DFT results

crystal, symmetry, method, result
Cu3Sb2, "Pnma, orthorhombic", r²SCAN+rVV10, formation energy 0.1 eV/atom
ZnNi2GeO5, "C2/c, monoclinic", r²SCAN+U, mass per unit volume 6.13 g cm⁻³; E_compound − E_competing phases 52 meV/atom
CsFeO2, "P2_12_12_1, orthorhombic", r²SCAN+U, formation energy -1.8 eV/atom
Lu2O3, "P4_2/nmc, tetragonal", r²SCAN+rVV10, magnetization M 0.0 μB/atom
Pt2Se, "R-3m, rhombohedral", r²SCAN+rVV10, V/N 19 A^3/atom
AlSiSe3, "P-31m, trigonal", r²SCAN+rVV10, bulk elastic modulus 37 GPa
Li5NiO4, Pmmn, r²SCAN+U, formation energy -1.8 eV/atom
LiBiSe2, "P3m1, trigonal", HSE06, computed band gap E_g 1.9 eV